First-principles data

Within phonons alone in r²SCAN, at 300 K, cubic MgRu2Sb (magnesium ruthenium antimonide) in Fm-3m is found to have an electron mean free path λ at 300 K (r2SCAN) of 30.1 nm.
Within r2SCAN, tetragonal YFe5Si3 (yttrium iron silicide) in P4/mmm is found to have a density of 6.10 g/cm³, an energy relative to the most stable decomposition products of 35 meV atom⁻¹, an atomization energy per atom of 4.99 eV atom⁻¹ and an electronic density of states at the Fermi level N(EF) of 0.51 per eV per atom.